ωB97X-D3(BJ) gives gaseous BMe2(NiPr2)⁺ (doublet, cation of: (diisopropylamino)dimethylborane) an E$_{ZPE}$ of 7.459 eV.
ωB97X-D3(BJ) gives gaseous AsMe2(NEt2)⁺ (doublet, cation of: (diethylamino)dimethylarsine) an E$_{ZPE}$ of 5.861 eV.
ωB97X-D3(BJ) gives gaseous Mn(OH)(acac) (name: (acetylacetonato)(hydroxo)manganese) an E$_{ZPE}$ of 3.414 eV.
ωB97X-D3(BJ) gives gaseous NbF5(NMe3)⁺ (doublet, in loosely held pieces, cation of: pentafluoro(trimethylamine)niobium) an E$_{ZPE}$ of 3.593 eV.
ωB97X-D3(BJ) gives gaseous Te(OiPr)2⁺ (doublet, cation of: diisopropoxotellurium) an E$_{ZPE}$ of 5.375 eV.
ωB97X-D3(BJ) predicts that gaseous ScCl2(OSiMe3)⁺ (doublet, cation of: dichloro(trimethylsiloxo)scandium) has an E$_{ZPE}$ of 3.153 eV.
ωB97X-D3(BJ) predicts that gaseous W(CO)5(NMe3)⁺ (doublet, cation of: pentacarbonyl(trimethylamine)tungsten) has an E$_{ZPE}$ of 4.512 eV.
ωB97X-D3(BJ) gives gaseous Pt(CO)2(py)⁻ (doublet, in loosely held pieces, anion of: dicarbonyl(pyridine)platinum) an E$_{ZPE}$ of 2.849 eV.
ωB97X-D3(BJ) gives gaseous WF6(thf) (name: hexafluoro(tetrahydrofuran)tungsten) an E$_{ZPE}$ of 3.702 eV.